DFT results

[SevenNet-0 (machine-learned potential)] KScTe2 [P6_3/mmc]: V/N = 33.1 Å3/atom